Al2SSe2 [No. 109], neutral Al monovacancy (V_Al), 30-atom cell | HSE06 hybrid DFT | calculated largest gap near EF: 2.331 eV | calculated highest occupied to lowest unoccupied eigenvalue gap: 0.000 eV